Simulation summary

CsSiS3 (P-1), +0.75% uniaxial strain along [100] by r2SCAN -> energy relative to the unstrained cell 0.394 meV/atom, uniaxial stress, positive in tension 0.596 GPa
tetragonal ZnTi$_2$Mo (P4/mmm) by r2SCAN (remark: doubtful) -> Drude plasma energy (along c) 3.973 eV
monoclinic HfVSe$_4$ (P2/m) by r²SCAN+D3(BJ) -> mean distance from the V site to its 6 nearest neighbours 2.542 Å
tetragonal HfTi$_2$Pt$_4$Sb$_4$ (I$\bar{4}$2m) by SCAN (remark: doubtful: it includes the strain energy of another functional's geometry) -> formation energy -1.06 eV/atom
monoclinic ScSbSe$_3$ (P2$_1$/m) by HSE06+D3(BJ) -> theoretical band gap 0.99 eV
InGa2P2Sb (Imm2) by PET-OMAD-S (machine-learned potential) -> lowest optical phonon at the zone centre (negative if imaginary) 51.22 cm⁻¹
tetragonal TiPt$_6$Pd (P4/mmm), +2% biaxial strain in the (001) plane by MACE-MPA-0 (machine-learned potential) (remark: without LO-TO splitting) -> highest zone-center phonon 187 cm-1
orthorhombic VWIrCu (Pmmm) by PBEsol -> lowest optical phonon at the zone centre (negative if imaginary) 127.4 cm⁻¹, electron-phonon coupling constant λ 0.456, electrons' mean free path at 300 K 6.418 nm
AgCaAsO4 (I-4) by PBEsol -> hole mass (harmonic mean over directions) 2.668 m_e, shear modulus (Hill average) 11.27 GPa, Young's modulus (Hill average) 31.07 GPa, elastic constant C11 54.18 GPa, elastic constant C12 46.66 GPa
InB3N4 (Cm) by r2SCAN (remark: doubtful) -> hole mass (harmonic mean over directions) 0.695 m_e
rhombohedral Cd$_2$Zn$_3$S$_2$Se$_3$ (R3m), +2% biaxial strain in the (11-20) plane, other dimensions held by r2SCAN -> lowest optical phonon at the zone centre (negative if imaginary) 31.44 cm⁻¹
orthorhombic Ta$_2$TiAl$_9$ (Fmmm) by optB88-vdW -> density of states within about 0.4 eV of the Fermi level 0.275 states/eV per atom